First-principles data

Formula, Symmetry, Case, Theory, Remark, Result, observed
Al4CuIr, "I422, No. 97", "(100) facet, d_slab = 6.1 Å", DFT-PBE, -, surface energy γ 1.48 J/m², -
ilmenite-type MgO3Ti, -, "(0001) facet, d_slab = 9.2 Å", HSEsol, -, EA 1.50 eV, -
Hf3S4Se4Zr, "P3m1, No. 156", "sheet, number of layers: 2", r²SCAN+rVV10, -, theoretical bandgap energy 0.89 eV, -
D023 Al3Hf, "I4/mmm, No. 139", -, DFT-PBE, -, DOS near EF (about ±0.4 eV) 0.276 states/eV per atom, -
Al2InN6Sc3, "Cm, No. 8", -, DFT-PBEsol, -, CBM effective mass 0.52 mₑ, -
PbF4, I4/mmm, "sheet, 2 layers", PET-OMAD-S+D3(BJ) (machine-learned potential), -, energy of cleavage 0.28 J/m², -
Ge3SiSn2, "P3m1, No. 156", "substitutional Al on the Sn site (Al_Sn) (next to 3 Ge and 1 Si), on 1 of 8 sublattice sites", DFT-r2SCAN, -, cell parameter a 4.164 angstrom; c-axis length 10.29 angstrom; mean distance between the dopant and its 4 nearest neighbours 2.463 angstrom; change in cell volume per atom -1.872 %, -
CdPbTe2, "R-3m, No. 166", "neutral Pb-on-Cd antisite defect (Pb_Cd), 28-atom supercell", DFT-PBEsol, -, mean outward displacement of first-shell atoms from the defect site 0.137 angstrom; largest atomic shift in the host crystal 0.147 angstrom, -
AlIn2P2Sb, "Imm2, No. 44", "(010) facet, d_slab = 8.5 Å", DFT-PBE, -, ionization potential 4.62 eV, -
wurtzite InP, "P6_3mc, No. 186", "(10-10) facet, d_slab = 14.3 Å", DFT (LDA), -, ionization potential 5.27 eV, InP (F-43m): ionisation energy = 5.7 eV (photoemission threshold)
GaInSe2, "R3m, No. 160", -, PBEsol+D3, -, theoretical bandgap energy 0.39 eV, -
MgO3Si, -, "(100) film, ~12 Å thick, indexed on the ordered crystal's axes, outermost O replaced by S", r²SCAN+D3(BJ), -, ionization potential 6.13 eV, -
GaAlAs2, P2/m, "neutral As-on-Ga antisite, 32-atom cell", DFT-PBEsol, -, theoretical energy of the lowest unoccupied state relative to the highest occupied state 0.000 eV, -
BiKMg, "P4/nmm, No. 129", "(100) facet, d_slab = 4.9 Å", DFT-PBE, doubtful: it includes the strain energy of another functional's geometry, surface energy γ 0.35 J/m², -
CGe5Si5Sn, "Pm, No. 6", -, DFT (LDA), doubtful: it includes the strain energy of another functional's geometry, enthalpy of mixing ΔH_mix from the Pm end members SnSi5Ge6 and SnSi5C6 189.4 meV per atom, -
AgAsK2, "Cmcm, No. 63", -, DFT-PBEsol, doubtful, average ε∞ 7.194; n∞ (orientational average) 2.682, -